crystal; space group; system; measured; functional; remark; result
Cu3AsTe4; I-42m; neutral C interstitial, 32-atom cell, from the pure elements; -; DFT-r2SCAN; -; formation energy E_f 3.4 eV
Sn3Ge2S5Se5; P1; -; -; r2SCAN+D3(BJ); -; "a-axis lattice constant 3.656 Å; unit-cell parameter b 8.783 Å; c lattice constant 11.36 Å"
Fe₈Ir(110) surface; I4/mmm; d_slab = 12.1 Å; -; DFT-PBEsol; -; calculated energy gap 0.0 eV
Ga₄TbTi₂; I4/mmm; titanium-site niobium, 1 of 8 replaced; -; DFT-PBEsol; -; substitution energy 0.2 eV
C₃Si₂Ti; Imm2; -; -; PET-OMat-S+D3(BJ) (machine-learned potential); -; "Voigt–Reuss–Hill shear modulus 87.43 GPa; VRH Young's modulus 228.2 GPa; VRH Poisson's ratio 0.305; polycrystalline longitudinal sound velocity 9.487 km/s; isotropic aggregate VS 5.025 km/s; θD^el 747.5 K"
Ni₂O₄Si; Fd-3m; nickel-site lithium, 1 of 8 replaced; -; DFT-PBEsol; -; substitution energy -2.8 eV
Br₂FY; Immm; two-dimensional crystal, 3-layer slab; -; DFT-r2SCAN; -; ionization potential 7.8 eV
F₇Ga₂Rb; Cmmm; -; -; HSE06+BSE; -; "binding energy Eb of the lowest-energy direct exciton 1.106 eV; lowest bright exciton energy 5.221 eV; n(589 nm) with excitonic effects 1.590"
Au; Fm-3m; -; band gap 0 eV (a metal, no gap); WC; -; calculated energy gap 0.0 eV
N₅V₂W₃; P-6m2; neutral antisite vanadium on the tungsten sublattice (site 2 of 2), 40-atom simulation cell; -; DFT-HSE06; -; DOS within ~0.4 eV of EF 0.332 states/eV per atom
SeTa₂; -; neutral tantalum vacancy (13-fold site) in a sheet, 54-atom simulation cell; -; DFT-PBEsol; doubtful; vacuum work function 3.9 eV
WPd4; I4/m; -; -; MS-B86bl; -; DOS within ~0.4 eV of EF 0.690 states/eV per atom
Ga₂Mg₅(001) surface; C2/c; d_slab = 6.8 Å; -; DFT (LDA); doubtful: it includes the strain energy of another functional's geometry; surface formation energy 0.9 J m-2
PtAg3; Pm-3m; Re substituting for Ag, 1 in 24; -; DFT-HSE06; doubtful: it includes the strain energy of another functional's geometry; substitution energy 2.4 eV
CaY2ZrAs4; P2/m; neutral Ca-on-Zr antisite, 32-atom cell; -; DFT-HSE06; -; DOS within ~0.4 eV of EF 0.211 states/eV per atom
AsGaNa(001) surface; C2/m; d_slab = 21.3 Å; -; vdW-DF-C09; -; ionization potential 2.6 eV